Simulation summary

Task: estimate the PBE result for 15R-zinc sulphide [R3m, No. 160] (uniaxial strain ε = -0.5% along [1-100]).
Answer: unit cell dimension a 3.836 angstrom, c-axis lattice parameter 47.26 angstrom, ρ_calc 4.016 g/cm^3, avg. NN distance rNN 2.354 angstrom, d_min(S–first shell) 2.353 angstrom and d_max from S to its first coordination shell 2.362 angstrom
Experimentally, unstrained ZnS (15R, R3m) has a = 3.82, c = 46.8 Å (hexagonal axes). Experimentally, unstrained ZnS (phase not stated) has a density of 4.08 g/cm³ (CVD).

Task: estimate the PBEsol result for CsCuCl3 [C2221] (+0.5% biaxial strain in the (001) plane).
Answer: unit cell dimension a 7.270 angstrom, lattice parameter b 12.06 angstrom, c-axis lattice parameter 11.83 angstrom, ρ_calc 3.880 g/cm^3, avg. NN distance rNN 2.485 angstrom and d_min(Cl–first shell) 2.207 angstrom

Task: estimate the PBE result for Co4GaBi [P-6m2].
Answer: unit cell dimension a 4.259 angstrom, c-axis lattice parameter 5.231 angstrom, ρ_calc 10.40 g/cm^3 and avg. NN distance rNN 2.417 angstrom

Q: What does PBEsol give for CdZn2O3 [P63mc] (+0.8% uniaxial strain along [0001])?
A: The unit cell dimension a is 3.305 angstrom, the c-axis lattice parameter is 16.63 angstrom, the ρ_calc is 6.148 g/cm^3, the avg. NN distance rNN is 1.992 angstrom, the d_min(Zn–first shell) is 1.940 angstrom and the d_max from Zn to its first coordination shell is 2.006 angstrom.

Task: estimate the PBEsol result for V2O5 (vanadium(V) oxide) [I4/mmm, No. 139] (at a pressure of 16 GPa).
Answer: unit cell dimension a 4.898 angstrom, c-axis lattice parameter 7.950 angstrom, ρ_calc 3.166 g/cm^3, avg. NN distance rNN 1.725 angstrom, d_min(V–first shell) 1.679 angstrom and d_max from V to its first coordination shell 1.759 angstrom
In experiments on V2O5 (shcherbinaite, Pmmn) at ambient pressure, the density is 3.36 g/cm³ (synthetic).

Q: What does PBE give for HgCdAsCl [P3m1, No. 156]?
A: The unit cell dimension a is 4.542 angstrom, the c-axis lattice parameter is 7.096 angstrom, the ρ_calc is 5.545 g/cm^3, the avg. NN distance rNN is 2.637 angstrom, the d_min(Hg–first shell) is 2.535 angstrom and the d_max from Hg to its first coordination shell is 2.535 angstrom.

Task: estimate the PBEsol result for CoCuAl [Pmmm].
Answer: unit cell dimension a 2.582 angstrom, lattice parameter b 4.027 angstrom, c-axis lattice parameter 12.24 angstrom, ρ_calc 5.849 g/cm^3 and avg. NN distance rNN 2.374 angstrom

Q: What does rev-vdW-DF2 give for Sn6SSe5 [Amm2] (-3% biaxial strain in the (001) plane)?
A: The unit cell dimension a is 12.37 angstrom, the lattice parameter b is 4.104 angstrom, the c-axis lattice parameter is 11.88 angstrom, the ρ_calc is 6.271 g/cm^3, the avg. NN distance rNN is 2.749 angstrom and the d_min(Sn–first shell) is 2.638 angstrom.

Q: What does LDA give for CuZnO2 [P-4m2] (+1% biaxial strain in the (001) plane)?
A: The unit cell dimension a is 3.204 angstrom, the c-axis lattice parameter is 8.624 angstrom, the ρ_calc is 6.037 g/cm^3, the avg. NN distance rNN is 1.924 angstrom, the d_min(O–first shell) is 1.900 angstrom and the d_max from O to its first coordination shell is 1.953 angstrom.

Task: estimate the PBEsol result for rock salt cesium bromide.
Answer: unit cell dimension a 7.191 angstrom, ρ_calc 3.801 g/cm^3, avg. NN distance rNN 3.596 angstrom, d_min(Cs–first shell) 3.596 angstrom and d_max from Cs to its first coordination shell 3.596 angstrom
Experiment gives it a = 7.23 Å (β, rock-salt). Experiment gives CsBr (CsCl structure, Pm-3m) a density of 4.45 g/cm³ (293 K, X-ray).

Q: What does PBE give for NiZrSi2 [Pmn21, No. 31] (uniaxial strain ε = +3% along [001])?
A: The unit cell dimension a is 3.854 angstrom, the lattice parameter b is 5.655 angstrom, the c-axis lattice parameter is 5.385 angstrom, the ρ_calc is 5.832 g/cm^3, the avg. NN distance rNN is 2.454 angstrom and the d_min(Ni–first shell) is 2.348 angstrom.

Q: What does PBEsol give for MnFeNi6 [P4/mmm] (-1.5% biaxial strain in the (110) plane)?
A: The unit cell dimension a is 3.489 angstrom, the c-axis lattice parameter is 13.82 angstrom, the ρ_calc is 9.144 g/cm^3, the avg. NN distance rNN is 2.434 angstrom, the d_min(Mn–first shell) is 2.435 angstrom and the d_max from Mn to its first coordination shell is 2.498 angstrom.

Q: What does r2SCAN give for HfMo2N3 [C2/m] (-1.6% uniaxial strain along [010])?
A: The unit cell dimension a is 12.52 angstrom, the lattice parameter b is 2.908 angstrom, the c-axis lattice parameter is 7.660 angstrom, the ρ_calc is 10.85 g/cm^3, the avg. NN distance rNN is 2.186 angstrom and the d_min(Hf–first shell) is 2.187 angstrom.

Task: estimate the PBEsol result for La2YTaO7 [Cmmm].
Answer: unit cell dimension a 7.440 angstrom, lattice parameter b 10.93 angstrom, c-axis lattice parameter 3.905 angstrom, ρ_calc 6.900 g/cm^3, avg. NN distance rNN 2.142 angstrom and d_min(Y–first shell) 2.368 angstrom

Task: estimate the PBE result for PtRb3O2 [P42/mnm, No. 136].
Answer: unit cell dimension a 6.505 angstrom, c-axis lattice parameter 7.505 angstrom, ρ_calc 5.055 g/cm^3 and avg. NN distance rNN 2.412 angstrom

Q: What does PBEsol give for Ga2AlN2P [P3m1]?
A: The unit cell dimension a is 3.358 angstrom, the c-axis lattice parameter is 16.79 angstrom, the ρ_calc is 4.565 g/cm^3 and the avg. NN distance rNN is 2.004 angstrom.